Calculated properties

ZnHg3S3Te (space group Pmn21) by PET-OMat-S+D3(BJ) (machine-learned potential) (remark: without LO-TO splitting) -> highest Γ-point phonon frequency 298 cm-1
Co3Si (space group Pm-3m), +1.5% biaxial strain in the (111) plane, other dimensions held by SevenNet-l3i5 (machine-learned potential) (remark: without LO-TO splitting) -> highest Γ-point phonon frequency 284 cm-1